{"formula": "bare Pt(111)", "case": "reaction Ru(EtCp)(dmpd) → C14H19Ru* + H* (by C-H scission; Ru(EtCp)(dmpd) = (2,4-dimethylpentadienyl)(ethylcyclopentadienyl)ruthenium), 1.07 nm² cell", "xc": "r2SCAN+rVV10", "remark": "this method missed its lab check on barriers; a higher saddle may lie on the way; crowded by its periodic images; its electronic state is in doubt", "apparent barrier (transition state vs. separated reactants) [eV]": -2.34}
{"formula": "hydroxyl-covered wurtzite ZnO(0001) (bridging OH coverage 5.6 nm⁻²)", "case": "reaction MoO2Cl2 → MoO2Cl* + Cl* at a full inhibitor layer of aniline (bound by aniline + OH* → C6H6N* + H2O; 4.9 per nm²), less one molecule per cell,, 1.44 nm² cell", "xc": "optB88-vdW//r2SCAN+rVV10", "remark": "not checked against measurements; the polar slab has an unscreened field; the top may be a constrained point on the way into the layer; the top of the way in, as none of the reaction's own was located", "apparent barrier (transition state vs. separated reactants) [eV]": 0.01, "ΔE‡ shift of the TS level by the inhibitor (inhibited − uninhibited, best site on each) [eV]": 3.15}
{"formula": "a-Al2O3 (7.2 OH/nm²)", "case": "reaction O-H* + MoCl5 → O-MoCl4* + HCl at a full inhibitor layer of octylphosphonic acid (bound by OctPO3H2 → OctPO3H2*; 4.5 per nm²), less one molecule per cell,, 1.11 nm² cell", "xc": "HSE06-D3(BJ)//r2SCAN+rVV10", "remark": "not checked against measurements; from a constrained structure, not a true saddle; one patch of a glass that a learned potential made; the reference layer relaxed to a lower form; the slab has a lower form; the true top may be higher", "apparent barrier (transition state vs. separated reactants) [eV]": 0.30, "transition-state energy relative to the adsorbed state [eV]": 1.41, "ΔE‡ shift of the TS level by the inhibitor (inhibited − uninhibited, best site on each) [eV]": 1.75}
{"formula": "a-HfO2 (6.7 OH/nm²)", "case": "reaction [C3H4F3S]* + HfCl4 → Cl* + [C3H4F3S]HfCl3 at a full inhibitor layer of CF3C2H4SH (bound by CF3C2H4SH + OH* → C3H4SF3* + H2O; 3.3 per nm²), less one molecule per cell,, 1.19 nm² cell", "xc": "HSE06-D3(BJ)//r2SCAN+rVV10", "remark": "not checked against measurements; from a constrained structure, not a true saddle; one patch of a glass that a learned potential made; the constraint may raise the top; the products lie above the transition state", "apparent barrier (transition state vs. separated reactants) [eV]": 0.12}
{"formula": "bare cubic-phase TaN(100) with a distortion", "case": "reaction butanal → C4H7O* + H* (by C-H scission, on the surface's metal atoms), 1.54 nm² cell", "xc": "RPBE//r2SCAN+rVV10", "remark": "r2SCAN+rVV10 missed its lab check on barriers; a lower path may exist; a structure isn't fully relaxed; its electronic state is in doubt; the ideal slab's distortion is peculiar to this cell", "apparent barrier (transition state vs. separated reactants) [eV]": -0.10}
{"formula": "a-InGaZnO4 (6.9 OH/nm²)", "case": "reaction O-H* + Hf(NEtMe)4 → O-Hf(NEtMe)3* + HNEtMe (Hf(NEtMe)4 = tetrakis(ethylmethylamido)hafnium), 2.33 nm² cell", "xc": "r2SCAN+rVV10", "remark": "this method missed its lab check on barriers; one patch of a glass that a learned potential made; other bonds change too; the slab has a lower form", "apparent barrier (transition state vs. separated reactants) [eV]": -2.52}
{"formula": "bare Ru(0001)", "case": "reaction [C4H6O2]H* + RuO4 → [C4H6O2]ORuO2(OH)* at a full inhibitor layer of butanoic acid (bound by nPrCOOH → C4H7O2* + ½ H2; 6.3 per nm²), 1.57 nm² cell", "xc": "r2SCAN+rVV10", "remark": "not checked against measurements; an unconfirmed saddle", "apparent barrier (transition state vs. separated reactants) [eV]": 0.56}
{"formula": "clean W(110) surface", "case": "reaction [C6H6N]* + TaCl5 → Cl* + [C6H6N]TaCl4* at a full inhibitor layer of aniline (bound by aniline → C6H6N* + ½ H2; 2.7 per nm²), 1.48 nm² cell", "xc": "optB88-vdW//r2SCAN+rVV10", "remark": "not checked against measurements; an unconfirmed saddle", "apparent barrier (transition state vs. separated reactants) [eV]": -0.97, "transition-state energy relative to the adsorbed state [eV]": 0.27}